Calculated properties

r2SCAN gives ordered Pt2Al1.5In1.5 (space group No. 8) a ρ of 11.17 g/cm3, a mean nearest-neighbor separation of 2.638 Å, a cell parameter a of 13.32 Å, a lattice parameter b of 4.330 Å, a lattice constant c of 7.531 Å and an angle between the a and c axes of the conventional cell of 124.3 deg.
r2SCAN+SOC gives AuInBi (space group C2/m) a calculated band gap of 0.00 eV.